DFT results

r2SCAN+rVV10 run on fluorinated wurtzite-phase ZnO(10-10) carrying 11.9 F/nm², Mo atom (in F5Mo; bonded to 5 F, and to O of the surface) of reacted MoF6 (split into F5MoO (with O from the slab, on Zn) and F (on Zn)), surface coverage 0.75 nm⁻² (remark: the surface is metastable, as it has a lower form; other products may be lower) finished: shortest bond length Mo-F = 1.82 Å, longest bond length Mo-F = 2.09 Å, bond length Mo-O (to the surface) = 1.66 Å, height above the adsorbate-free surface's top heavy atom = 1.0 Å